Calculations on the initial uptake of bis(ethylcyclopentadienyl)ruthenium with no inhibitor on Ge(100)-(2×1), with one H on each dimer atom versus methylated amorphous SiO2 (a model of SiOCH), with 2.8 Si-CH3 and 1.4 OH per nm² (precursor partial pressure 10 Pa) with transition-state theory on optB88-vdW//r2SCAN+rVV10 (no better than guessing on published processes) (remark: r2SCAN+rVV10 missed its lab check on sticking probabilities; first steps on ideal surfaces, not a film's selectivity; one patch of a glass that a learned potential made; the limits are for a further step that takes 1 s or no time; the slab may have a lower form; this approach missed its lab check on selectivity; uptake on SiOCH may be too high) yield a lower limit of the log10 uptake rate ratio (H-terminated Ge/SiOCH) at 150 °C of -3.0 and an upper limit of log10 selectivity (ratio of uptake rates) for H-terminated Ge over SiOCH at 150 °C of 0.7.